{"compound": "nickel–tantalum neutral-atom pair in isolation", "system": "head-on impact, CM-frame energies, lowest electronic state obtained", "method": "scalar-relativistic LDA", "remark": "not checked against measurements", "r_min at 300 eV [Å]": 0.845, "r_min at 1000 eV [Å]": 0.642, "r_min at 3000 eV [Å]": 0.4686}
{"compound": "amorphous In-Ga-Zn oxide (In:Ga:Zn = 4:2:3)", "system": "Zn atom (neighbours O at 1.97, 1.98, 2.13 and 2.27 Å; nearest metal In at 3.04 Å; 2.03 Å from the defect) at an O vacancy (charge +1; the missing O was bonded to 3 In and 1 Zn; nearest metals Zn at 2.0 Å, In at 2.1 Å, In at 2.5 Å, In at 3.0 Å and Zn at 3.6 Å)", "method": "r²SCAN", "remark": "a learned potential made the glass; it may ionize in a larger cell; this form is never the stable one in HSE06", "spin-up minus spin-down s-electron count in the atomic PAW sphere [electrons]": 0.024, "α minus β p-electron population in the atom's PAW sphere [electrons]": 0.014, "d-projected spin population within the atomic PAW sphere [electrons]": 0.002}
{"compound": "gas-phase dissociation GeMe3(OAc)⁺ → GeMe2(OAc)⁺ + CH3", "method": "ωB97M-V//ωB97X-D3(BJ)", "remark": "not checked against measurements", "D(0 K) [eV]": 0.32}
{"compound": "CH3CH2CH2(a) → CH3CH2CH(a) + H(a) on the Ir(211) facet", "method": "harmonic transition-state theory on rev-vdW-DF2", "remark": "this method missed its lab check on barriers", "log10(kf/s⁻¹) at 200 °C": 12.8, "log10(kf/s⁻¹) at 300 °C": 12.9, "log10(kf/s⁻¹) at 400 °C": 13.0, "log10 of the reverse rate constant in s⁻¹ at 300 °C, per site at unit coverages": 7.6}
{"compound": "amorphous SiO2 with 4.1 OH per nm²", "system": "C atom (in C4H12N2Zr; bonded to 3 H and N; one of 4 alike) of the adsorbed product of the step O-H* + O-Zr(NMe2)3* → (O)2Zr(NMe2)2* + HNMe2 (earlier: Zr(NMe2)4 binds at O-H and loses NMe2 as HNMe2), coverage 0.69 per nm²", "method": "HSE06 ΔSCF on r²SCAN+rVV10 geometries", "remark": "not checked against measurements; one small patch, and a learned potential made the glass; the surface is metastable, as it has a lower form; the product may have lower forms", "C 1s XPS chemical shift referenced to carbon bonded to 3 H and N in gaseous tetrakis(dimethylamido)zirconium(IV) [eV]": 0.18}
{"compound": "germanium–arsenic neutral-atom pair in isolation", "system": "head-on impact, CM-frame energies, lowest electronic state obtained", "method": "scalar-relativistic PBE0", "remark": "not checked against measurements", "r_min at 1000 eV [Å]": 0.588, "r_min at 3000 eV [Å]": 0.4094}
{"compound": "MoSi2", "space_group": "I4/mmm", "system": "C11b structure, under a constant hydrostatic pressure of 4 GPa, in tension along [100], other stresses relaxed, stress and strain counted from the hydrostatic state", "method": "r²SCAN", "frequency of the softest non-translational phonon mode in a small supercell under 10% tensile strain (negative values denote imaginary modes) [THz]": 4.16, "frequency of the softest non-translational phonon mode in a small supercell under 12.5% tensile strain (negative values denote imaginary modes) [THz]": 2.86}
{"compound": "clean Mo(110) surface", "system": "reaction Mo(NMe2)4 → C8H23MoN4* + H* (by C-H scission; Mo(NMe2)4 = tetrakis(dimethylamido)molybdenum) at a full inhibitor layer of aniline (bound by aniline → C6H6N* + ½ H2; 2.6 per nm²), surface cell area 1.54 nm²", "method": "r²SCAN+rVV10", "remark": "an unconfirmed saddle; the inhibitors move aside, over an unknown barrier", "TS bond length of the reacting C–H pair [Å]": 1.76, "TS bond length of the reacting H–Mo pair [Å]": 2.36, "TS bond length of the reacting C–Mo pair [Å]": 3.09}